First-principles data

- single H₂O (molecular or dissociated into 2 OH) in a-GaZnO (Ga:Zn = 1:2), charge 0, as two hydroxyls, with O bonded to Ga at 1.90 Å, Zn at 2.03 Å, Zn at 2.44 Å, and O bonded to Zn at 1.99 Å, Zn at 2.05 Å, Zn at 2.36 Å: DFT (r2SCAN) (remark: a learned potential made the glass) highest harmonic wavenumber of the defect's atoms, with the host held 3615 cm-1, mean Bader charge of that O -1.29 e
- interstitial fluorine in low-density amorphous InGaZnO4 (5.24 g/cm³), Q = -1, fluoride ion, CN = 2, r(Zn–F) = 1.96/2.01 Å: DFT (r2SCAN) (remark: a learned potential made the glass) highest harmonic wavenumber of the defect's atoms, with the host held 401 cm-1, Bader charge of that F -0.78 e
- Cl interstitial in an amorphous Ga-Zn mixed oxide (Ga:Zn = 1:5 by moles of metal), charge -1, as a chloride ion, with Cl bonded to Zn at 2.33 Å, Zn at 2.54 Å, Zn at 2.66 Å, Zn at 2.82 Å: DFT (r2SCAN) (remark: a learned potential made the glass) highest harmonic wavenumber of the defect's atoms, with the host held 260 cm-1, Bader charge of that Cl -0.68 e
- O-site F dopant in amorphous InGaZnO (In/Ga/Zn = 3/1/1), Q = +1, fluoride ion, CN = 2, r(In–F) = 2.09/2.18 Å: DFT (r2SCAN) (remark: a learned potential made the glass; it settled at another place or with other bonds) highest harmonic wavenumber of the defect's atoms, with the host held 438 cm-1, Bader charge of that F -0.79 e
- F on O's site in amorphous Ga-Zn oxide (Ga:Zn = 1:1), charge -1, as a fluoride ion, with two electrons trapped near it, with F bonded to Zn at 2.03 Å, Zn at 2.09 Å, Ga at 2.13 Å: DFT (r2SCAN) (remark: a learned potential made the glass) highest harmonic wavenumber of the defect's atoms, with the host held 368 cm-1, Bader charge of that F -0.80 e
- O interstitial in an amorphous In-Ga mixed oxide (In:Ga = 1:2 by moles of metal), charge -2, as an oxide ion, with O bonded to Ga at 1.92 Å, In at 2.04 Å, In at 2.06 Å: DFT (r2SCAN) (remark: a learned potential made the glass) highest harmonic wavenumber of the defect's atoms, with the host held 645 cm-1, Bader charge of that O -1.30 e
- F_O in amorphous Ga-Zn oxide (Ga:Zn = 5:1), Q = +1, fluoride ion, CN = 2, r(Ga–F) = 1.86/1.99 Å: DFT (r2SCAN) (remark: a learned potential made the glass; it settled at another place or with other bonds) highest harmonic wavenumber of the defect's atoms, with the host held 512 cm-1, Bader charge of that F -0.79 e